crystal & system & functional & remark & result \\
\hline
decomposition of adsorbed Ru(CH$_3$CH(CH$_2$)CH$_3$)Cl$_3$ to adsorbed Ru(CH$_3$C(CH$_2$)CH$_3$)Cl$_3$ and an adsorbed hydrogen atom on the aluminum-terminated (100) surface of RuAl & - & harmonic transition-state theory on RPBE//rev-vdW-DF2 & the barrier may be too low, as DFT didn't follow the whole path & log10 of the forward rate constant in s⁻¹ (200 °C) 8.1; log10 of the forward rate constant in s⁻¹ (300 °C) 8.9; log10 of the forward rate constant in s⁻¹ (400 °C) 9.5; log10 of the backward rate constant in s⁻¹ (300 °C, per site at unit coverages) 9.2 \\
N$_2$ on clean α-Al$_2$O$_3$(0001) & associative (non-dissociative) adsorption at 0.73 nm⁻² & ωB97M-V//r²SCAN+rVV10 & - & adsorption energy (negative if bound) -0.43 eV \\